Simulation summary

Calculations on a surface W atom (bonded to 10 W, and to C and S of the adsorbate; level with the adsorbate-free surface's top heavy atom) beside reacted PhSH (split into C6H5S (on W) and H (on W)) on clean (110) surface of tungsten (adsorbed at a surface density of 0.88 × 10¹⁴ per cm²) with r2SCAN ΔSCF on r2SCAN+rVV10 geometries (remark: its lab check passed, but had no case like this; other products may be lower) yield a W 4f7/2 BE (vs. E_F, one-point calibration to experiment) of 31.48 eV, a W 4f7/2 binding energy shift relative to the substrate peak of 0.09 eV, an initial-state component of the W 4f7/2 binding energy shift with respect to the substrate line of 0.19 eV and a final-state (screening) contribution to the W 4f7/2 binding energy shift from the substrate line of -0.10 eV.